Calculated properties

Formula & Symmetry & lab value & Method & Hole conductivity effective mass (directional harmonic mean) [m₀] \\
\hline
trigonal bismuth(III) telluride & No. 164 & Bi2Te3 (R-3m): hole mass 0.2 m_e (300 K) & GLLB-SC & 0.546 \\